{"formula": "reaction Ru(dmpd)2(g) + 4 chd(g) → Ru(s) + 4 cyclo[CH2CH2CH2CH2CHCH](g) + 7/3 C6H6(g)", "case": "chd: 1,3-cyclohexadiene, dmpd: 2,4-dimethylpentadienyl", "xc": "RPBE//rev-vdW-DF2", "remark": "this method missed its lab check, putting depositions too far uphill", "electronic reaction energy ΔE_r [eV]": -4.86, "ΔG_rxn (200 °C, each gas at 1 bar) [eV]": -5.39, "ΔG_rxn (300 °C, each gas at 1 bar) [eV]": -5.52, "ΔG_rxn (400 °C, each gas at 1 bar) [eV]": -5.64}
{"formula": "gaseous AsHEt", "case": "name: ethylhydridoarsenic", "xc": "ωB97X-D3(BJ)", "net Hirshfeld charge on the As atom [e]": 0.08, "Hirshfeld partial charge on the terminal hydrogen bound to the central arsenic [e]": -0.03, "total Hirshfeld charge of the C₂H₅ ligand [e]": -0.05, "Hirshfeld spin density on As": 0.89, "Hirshfeld spin density on the terminal H of the central As atom": 0.03, "Hirshfeld spin population on the ethyl ligand": 0.08}
{"formula": "monoclinic HfO2", "case": "Mo interstitial (Mo_i), total magnetic moment 0 μB for q = +6 and 1 μB for q = +5", "xc": "HSE06", "remark": "an unsure charge correction; such values missed their lab check", "E_rel (q = +6, from the q = +5 geometry) [eV]": 0.87, "S (q = +6, from the q = +5 geometry)": 21, "effective vibrational quantum ħΩ at charge +6 along the generalized coordinate Q between charge states +6 and +5 [meV]": 33, "E_rel (q = +5, from the q = +6 geometry) [eV]": 0.93, "S (q = +5, from the q = +6 geometry)": 23, "effective vibrational quantum ħΩ at charge +5 along the generalized coordinate Q between charge states +6 and +5 [meV]": 34}
{"formula": "gaseous Nb(NMe2)2", "case": "name: bis(dimethylamido)niobium", "xc": "binary-encounter-Bethe (BEB) theory on Hartree-Fock orbitals with an ωB97M-V threshold", "remark": "not checked against measurements; Hartree-Fock's electronic state may differ from DFT's", "total ionization cross section at an incident electron energy of 8 eV [Å²]": 0.581, "total ionization cross section at an incident electron energy of 10 eV [Å²]": 1.56, "total ionization cross section at an incident electron energy of 12 eV [Å²]": 2.83, "total ionization cross section at an incident electron energy of 15 eV [Å²]": 4.94, "total ionization cross section at an incident electron energy of 20 eV [Å²]": 9.25, "total ionization cross section at an incident electron energy of 30 eV [Å²]": 15.5}
{"formula": "Pt(MeCp)Me3 adsorbed on bare Si(100), with buckled dimers (p(2×2))", "case": "not dissociated, surface concentration 0.85E14 cm-2", "xc": "r2SCAN+rVV10", "remark": "partly dissociated, with a bond stretched by over 18%; at best metastable, as a reacted form is lower in r2SCAN+rVV10", "shortest adsorbate–surface Pt–Si distance [Å]": 2.45, "shortest adsorbate–surface C–Si distance [Å]": 1.94, "maximum adsorption-induced Pt–C bond length change [Å]": 2.258, "largest Δr(C–C) upon adsorption [Å]": 0.083, "maximum adsorption-induced C–H bond length change [Å]": 0.031}
{"formula": "yttrium atom replacing hafnium in a free-standing 1T-HfS2 monolayer", "xc": "rev-vdW-DF2", "remark": "depends on the cell's size; such values missed their lab check", "transition level ε(+/0) measured from the VBM [eV]": -0.83, "transition level ε(+/0) measured down from the CBM [eV]": 2.05, "Fermi-level position of the +1/0 charge-state transition, with the vacuum level as zero [eV]": -7.35}
{"formula": "non-crystalline Si3N4 with 4.3 surface NH2 and 4.3 surface NH per square nanometer", "case": "reaction N-H* + HfCp2Cl2 → N-Hf(C5H5)Cl2* + CpH (HfCp2Cl2 = dichlorobis(cyclopentadienyl)hafnium), surface cell area 1.16 nm²", "xc": "r2SCAN+rVV10", "remark": "its edge-sharing tetrahedra may be unusually reactive; one patch of a glass that a learned potential made; the slab has a lower form", "Hf–N bond length of the newly formed bond in the product [Å]": 2.07}
{"formula": "reactant complex of the gas-phase abstraction Al(CH3CH(CH3)O)(CH3)2 + OH → Al(CH3CH(CH3)O)(CH2)(CH3) + H2O", "case": "calculated as a doublet", "xc": "r2SCAN-D4//ωB97X-D3(BJ)", "remark": "not checked against measurements", "enthalpy minus the summed enthalpies of the isolated reactants, all at 298 K [kJ mol⁻¹]": -232.0}
{"formula": "hexagonal OZn", "sg": "P6_3mc", "case": "cleavage along the (10-10) plane, wurtzite-type, cleavage plane between layers spaced 1.87 Å apart, exposing zinc and oxygen on each face", "xc": "r2SCAN", "tensile stress across the cleavage plane when rigidly opened by 1.4 Å [GPa]": 8.62, "tensile stress across the cleavage plane when rigidly opened by 1.9 Å [GPa]": 4.08, "tensile stress across the cleavage plane when rigidly opened by 2.6 Å [GPa]": 1.49, "tensile stress across the cleavage plane when rigidly opened by 3.6 Å [GPa]": 0.40}
{"formula": "amorphous ternary oxide containing gallium and zinc in a mole ratio of 2 to 1", "case": "O atom (bonded to 4 Ga; 3.46 Å from the defect) at an O vacancy holding one H (charge -1; as H on metal; the missing O was bonded to 3 Ga; nearest metals Ga at 1.9 Å, Ga at 1.9 Å, Ga at 2.3 Å, Zn at 3.2 Å and Ga at 3.3 Å)", "xc": "r2SCAN", "remark": "not checked against measurements; a learned potential made the glass; metals trap two of the electrons, and in HSE06 such forms are almost never as stable as charge +1; without the cell's charged background, about 0.2 eV higher per unit of positive charge; with the core hole its sign may differ", "initial-state O 1s binding energy relative to the average for oxygen in the defect-free film [eV]": 0.83, "initial-state O 1s core-level binding energy shift relative to the same atom in the defect-free structure [eV]": 0.34}
{"formula": "the gas-phase dissociation In(OSiH3) → In + SiH3O", "xc": "PBE0-D3(BJ)//ωB97X-D3(BJ)", "remark": "not checked against measurements", "bond dissociation energy at 0 K [eV]": 4.26}
{"formula": "hexagonal CdS", "sg": "P6_3mc", "case": "(10-10) IDB*, ε_⊥ = +3% (tension positive), energies as enthalpies at the resulting constant normal stress, period 30 Å", "xc": "HSE06 on r2SCAN geometries", "remark": "not checked against measurements", "calculated reference band gap, defect-free bulk [eV]": 2.083}
{"formula": "the gas-phase ion-pair formation e⁻ + NbFCl2 → NbCl2⁺ + F⁻ + e⁻", "xc": "PBE0-D3(BJ)//ωB97X-D3(BJ)", "remark": "not checked against measurements", "0 K thermochemical limit for the reaction [eV]": 10.55}
{"formula": "amorphous In-Ga-Zn oxide (In:Ga:Zn = 1:2:1)", "case": "In atom (bonded to 4 O and 1 H; to 5 O without the defect; 1.92 Å from the defect) at an O vacancy holding one H (charge +1; as H on metal; the missing O was bonded to 1 In, 2 Ga and 1 Zn; nearest metals Ga at 1.8 Å, Ga at 2.1 Å, In at 2.2 Å, Zn at 2.4 Å and Zn at 3.6 Å)", "xc": "HSE06 on r2SCAN geometries", "remark": "such values missed their lab check, which had only other elements; a learned potential made the glass", "¹¹⁵In quadrupolar coupling constant C_Q [MHz]": 338}
{"formula": "CaF2", "sg": "Fm-3m", "case": "fluorite-type structure, in shear on (111) along [11-2], other stresses relaxed", "xc": "r2SCAN", "length of the most stretched Ca–F bond at 0% shear strain [Å]": 2.353, "length of the most stretched Ca–F bond at 1.4% shear strain [Å]": 2.364, "length of the most stretched Ca–F bond at 3.5% shear strain [Å]": 2.381, "length of the most stretched Ca–F bond at 7% shear strain [Å]": 2.411, "length of the most stretched Ca–F bond at 10.5% shear strain [Å]": 2.445, "length of the most stretched Ca–F bond at 14% shear strain [Å]": 2.484}
{"formula": "pseudomorphic Zn on Pd(100)", "case": "1 monolayer", "xc": "r2SCAN+rVV10", "remark": "the slab's magnetism may be an artefact", "surface work function [eV]": 3.91, "d_min(first layer–Pd_sub) [Å]": 2.53, "net Bader charge per atom of the first layer [e]": 0.29, "top-layer spin magnetic moment per atom (Hirshfeld, absolute value) [μ_B]": 0.00}
{"formula": "anatase TiO2", "sg": "I41/amd", "case": "Fe on Ti's site, charge 0, spin 2, about D2d symmetry, nucleus: Ti with 6 O at 1.89 to 2.01 Å, 3.78 Å from the atom with the most spin, mean of 4 alike", "xc": "r2SCAN on HSE06 geometries", "remark": "not checked against measurements; the sign means little, as η is near 1", "C_Q(⁴⁷Ti) [MHz]": -6.80}
{"formula": "gas-phase reaction WCl5 + NH3 → WCl4(NH2) + HCl", "xc": "CCSD(T)//PBE0-D3(BJ)", "remark": "not checked against measurements; spin-orbit coupling is treated only roughly", "molar enthalpy of reaction, Δ_rH_m, at 298 K [kJ mol⁻¹]": -24.0}
{"formula": "an isolated pair of neutral F and Sb atoms", "case": "lowest electronic state found, head-on collision, by centre-of-mass energy", "xc": "scalar-relativistic ωB97M-V", "remark": "not checked against measurements", "distance of closest approach r_0 at E = 1000 eV [Å]": 0.4856, "distance of closest approach r_0 at E = 3000 eV [Å]": 0.3172}
{"formula": "gaseous Pt(CO)", "case": "name: carbonylplatinum", "xc": "ωB97M-V//ωB97X-D3(BJ)", "Pt 5d character of the vertically ionized orbital [%]": 55, "Pt 6s character of the vertically ionized orbital [%]": 36, "C 2s character of the vertically ionized orbital [%]": 4, "r_rms (ionized orbital, vertical ionization) [Å]": 1.4}
{"formula": "aqueous-phase Si–O bond scission in the SiO2 cluster model Si(OH)3-OSiH3 by CH3COOH", "case": "3 extra explicit H2O, [etchant] = 1 M, associative pathway", "xc": "ωB97M-V/C-PCM//B3LYP-D4", "remark": "this method missed its lab check; in ωB97M-V/SMD it lies below a neighboring minimum, so is no barrier from that side", "ΔG_TS2 (Si-O breaking + H transfer, T = 25 °C, relative to the free reactants) [kJ mol⁻¹]": 75.4}
{"formula": "an intermediate of the gas-phase ligand exchange ZrCl4 + AlI3 → ZrCl3I + AlClI2", "case": "singlet, with both the old and the new bonds", "xc": "PW6B95-D3(BJ)//ωB97X-D3(BJ)", "remark": "not checked against measurements", "enthalpy minus the summed enthalpies of the isolated reactants, all at 298 K [kJ mol⁻¹]": -77.7}
{"formula": "amorphous InGaZnO4", "case": "O atom (bonded to 1 In and 2 Ga; 3.09 Å from the defect) at an O vacancy holding one H (charge +1; as H on metal; the missing O was bonded to 3 In and 1 Ga; nearest metals In at 2.1 Å, In at 2.2 Å, Ga at 2.3 Å, In at 2.3 Å and Ga at 3.3 Å)", "xc": "r2SCAN", "remark": "such values missed their lab check; a learned potential made the glass", "NQCC C_Q for ¹⁷O [MHz]": 3.01, "quadrupolar asymmetry parameter η_Q": 0.62}
{"formula": "OAc⁻ + In(OAc) fragmentation channel in DEA to gaseous In(OAc)2", "xc": "PBE0-D3(BJ)//ωB97X-D3(BJ)", "remark": "not checked against measurements", "0 K thermochemical limit for the reaction [eV]": -1.03}
{"formula": "sublimation 1/2 Al2(C5H8N3)2(Me)4(s) → AlC7H14N3(g) (C5H8N3 has SMILES C1CN2CC[N-]C2=N1)", "case": "molecular crystal, P-1, Z = 2 (primitive cell), ordered model of the disordered structure", "xc": "rev-vdW-DF2", "remark": "this method missed its lab check on differences between like compounds; this functional's sublimation energies depend on the pseudopotentials", "static-lattice sublimation energy [kJ mol⁻¹]": 206.5, "ΔH_subl at 298 K (est., static energy less 2RT) [kJ mol⁻¹]": 201.5}
{"formula": "reaction Ni(tmeda)(CH3)Cl* → Ni(tmeda)Cl* + CH3* on Al/Ni-terminated NiAl(110)", "case": "tmeda: tetramethylethylenediamine", "xc": "harmonic transition-state theory on RPBE//rev-vdW-DF2", "remark": "a bond is so stretched that an adsorbate may be little more than its pieces; the saddle has no imaginary mode on a rigid slab", "base-10 logarithm of the forward reaction rate constant in s⁻¹ at 200 °C": 11.0, "base-10 logarithm of the forward reaction rate constant in s⁻¹ at 300 °C": 11.4, "base-10 logarithm of the forward reaction rate constant in s⁻¹ at 400 °C": 11.7}
{"formula": "α-cristobalite SiO2(101) with 4.9 single silanols per nm²", "case": "C atom (in C9H23HfN2O; bonded to 3 H and N; 3.9 Å above the adsorbate-free surface's top heavy atom) of the adsorbed product of the step O-Hf(NEtMe)3* + iPrOH → O-Hf(NEtMe)2(OiPr)* + HNEtMe (earlier: Hf(NEtMe)4 binds at O-H and loses NEtMe as HNEtMe), coverage 0.61 per nm²", "xc": "PBEsol ΔSCF on r2SCAN+rVV10 geometries", "remark": "not checked against measurements; the product may have lower forms", "C 1s CLS (reference: C bound to 3 H and 1 N in gas-phase TEMAHf) [eV]": -0.13}
{"formula": "gas-phase reaction TiEt(OMe)3 → Ti(OMe)3 + Et", "xc": "CCSD(T)//PBE0-D3(BJ)", "enthalpy of bond dissociation at 298 K [kJ mol⁻¹]": 229.2}
{"formula": "β-Ga2O3", "sg": "C2/m", "case": "N dopant on an O site (NO), threefold-coordinated O site with two tetrahedral Ga neighbors, +1 charge state, N displaced off-site, free-carrier scattering neglected, defect concentration 1×10²⁰ cm⁻³", "xc": "r2SCAN + T-matrix and Boltzmann transport", "remark": "this method missed its lab check on dopants that give free carriers", "mean phonon-defect scattering rate at 1.5 THz (mass perturbation only) [ns⁻¹]": 0.00029, "mean phonon-defect scattering rate at 2 THz (mass perturbation only) [ns⁻¹]": 0.0010, "mean phonon-defect scattering rate at 3 THz (mass perturbation only) [ns⁻¹]": 0.0050, "mean phonon-defect scattering rate at 4 THz (mass perturbation only) [ns⁻¹]": 0.019, "mean phonon-defect scattering rate at 6 THz (mass perturbation only) [ns⁻¹]": 0.92}
{"formula": "decomposition of adsorbed Ta(NH3)I5 to adsorbed Ta(NH3)I4 and adsorbed I on the nitrogen-terminated (10-11) face of ε-TaN", "xc": "harmonic transition-state theory on optB88-vdW//rev-vdW-DF2", "remark": "the same calculation in rev-vdW-DF2 missed its lab check on barriers", "base-10 logarithm of the forward reaction rate constant in s⁻¹ at 200 °C": 12.0, "base-10 logarithm of the forward reaction rate constant in s⁻¹ at 300 °C": 12.0, "base-10 logarithm of the forward reaction rate constant in s⁻¹ at 400 °C": 12.1, "log10(k_rev/s⁻¹) at 300 °C, per site at unit coverages": -17.4}
{"formula": "the reaction Al(iPr-amd)Cl* → Al(iPr-amd)* + Cl* on Al/Co-terminated CoAl(110)", "case": "iPr-amd: N,N'-diisopropylacetamidinate", "xc": "rev-vdW-DF2", "remark": "the program warned about an electronic state", "breaking Al-Cl bond distance at the TS [Å]": 2.58, "ν‡ (magnitude of the imaginary frequency, fixed slab) [1/cm]": 52, "net Bader charge of the adsorbate at the transition state [e]": 0.38, "ΔZPE‡ (forward) [eV]": -0.02}
{"formula": "gas-phase dissociative electron attachment e⁻ + GeCl3(acac) → GeCl2(acac) + Cl⁻", "case": "acac: acetylacetonato", "xc": "r2SCAN-D4//ωB97X-D3(BJ)", "remark": "not checked against measurements", "0 K thermochemical limit for the reaction [eV]": -0.22}